Simulation summary

MgLaCo2P2 in P-3m1 | SevenNet-l3i5 (machine-learned potential) | lowest optical phonon at the zone centre (negative if imaginary): 89.92 cm⁻¹
BaSrF2 in R-3m, +3% biaxial strain in the (0001) plane, other dimensions held | DFT-PBEsol | lowest optical phonon at the zone centre (negative if imaginary): 69.09 cm⁻¹